Formula  System  Theory  Remark  Isotropic ²⁹Si hyperfine coupling a [MHz]  Axial ²⁹Si hyperfine coupling b (A∥ = a + 2b) [MHz]
Si  defect pair of a substitutional Al atom and a substitutional S atom, charge 0, spin 1/2, about Cs symmetry, nucleus: Si with 4 Si at 2.35 to 2.36 Å, 5.77 Å from the atom with the most spin, mean of 2 alike  HSE  the isotropic part lacks core polarization  -31.5  -1.64
beta-Si3N4  Fe incorporated on the Si sublattice, charge -1, spin 5/2, about Cs symmetry, nucleus: Si with 4 N at 1.68 to 1.74 Å, 3.07 Å from the atom with the most spin  HSE  the isotropic part lacks core polarization  -1.17  -0.50
4H-SiC  defect pair of Cl incorporated on the C sublattice and interstitial O, 4H polytype, charge 0, spin 1/2, on the quasi-cubic site of C, about Cs symmetry, nucleus: Si with 4 C at 1.87 to 1.89 Å, 4.83 Å from the atom with the most spin, mean of 2 alike  DD-PBE0 on HSE06 geometries  the isotropic part lacks core polarization  -27.4  -1.42